Computed values

| Formula | Symmetry | System | Method | Result |
|---|---|---|---|---|
| YbU2ON2 | I4/mmm | - | r2SCAN meta-GGA | calculated density 13.33 g/cc; energy above the lowest-energy combination of other phases 53 meV atom⁻¹; E_coh per atom 6.25 eV atom⁻¹; electronic density of states at the Fermi level N(E_F) 0.58 per eV per atom |
| TlLaO2 | R-3m | - | HSE06 hybrid DFT | theoretical VBM–CBM gap 2.47 eV |
| MgNi2Pb | Fm-3m, cubic | - | r2SCAN meta-GGA | theoretical VBM–CBM gap 0.00 eV |
| ScNiSi | Pnma, orthorhombic | - | the RPA on formation and cohesion (on PBEsol's orbitals) | RPA formation energy -0.87 eV atom⁻¹ |
| La2YO4F | R-3m | - | HSE06 hybrid DFT | net magnetic moment μ 0.00 μ_B/atom |
| Na3Mg2PCl4 | R-3m, rhombohedral | - | r2SCAN+rVV10 | volume per atom 22.5 Å³/atom |
| AcFeO2 | R-3m | - | r2SCAN+U | calculated density 6.62 g/cc |
| LiCoF4 | P21/c | - | DFT (PBE) | calculated density 3.48 g/cc; energy above the lowest-energy combination of other phases -3 meV atom⁻¹; E_coh per atom 4.06 eV atom⁻¹ |
| Cs2AgFeF6 | Fm-3m, cubic | - | r2SCAN+U | calculated density 5.22 g/cc; energy above the lowest-energy combination of other phases -31 meV atom⁻¹ |
| CuHgSeI | Pc, monoclinic | - | r2SCAN+rVV10 | net magnetic moment μ 0.00 μ_B/atom |
| spinel-type Fe2AlO4 | - | - | r2SCAN meta-GGA | net magnetic moment μ 1.29 μ_B/atom |
| V2WRe2 | I4mm | no spin | r2SCAN meta-GGA | theoretical VBM–CBM gap 0.00 eV |
| Na4MnO2Te2 | P42/mmc, tetragonal | - | r2SCAN meta-GGA | max. atomic moment 3.82 μ_B; saturation magnetic polarisation J_s 0.00 T; energy of the lowest non-ferromagnetic order relative to the ferromagnetic state -120 meV per magnetic atom |
| SrIr3Be2 | P6/mmm, hexagonal | - | r2SCAN meta-GGA | net magnetic moment μ 0.00 μ_B/atom |
| MgGa2S4 | P-3m1 | - | r2SCAN+rVV10 | net magnetic moment μ 0.00 μ_B/atom |
| La6NiI10 | P-1, triclinic | - | r2SCAN meta-GGA | r2SCAN electronic dielectric constant 11.30 |